With BEEF-vdW, we obtain for La3AgAu in Cmcm a density of states within about 0.4 eV of the Fermi energy of 1.284 states/eV per atom and an excess enthalpy over a mechanical mixture of I4/mmm La3Au2 and I4/mmm La3Ag2 of 0.272 meV/atom.
Calculations on a nanosheet of Hf4NbS10 in C2/m, No. 12 (1L) with HSE06+D3(BJ) (remark: doubtful: it includes the strain energy of another functional's geometry) yield an E_form of -1.6 eV/atom.
With mBEEF, we obtain for a neutral phosphorus vacancy (site 1 of 3) in In4P3Sb in P1, No. 1 (32-atom supercell, referenced to the pure elements) (remark: doubtful: it includes the strain energy of another functional's geometry) a defect formation enthalpy ΔHf of 2.7 eV.
With DFT (PBEsol), we obtain for the (001) surface of WVO4 in P-421m, No. 113 (11.1-Å-thick slab) (remark: doubtful: the cell isn't fully relaxed) a surface energy per unit area of 1.9 J m-2.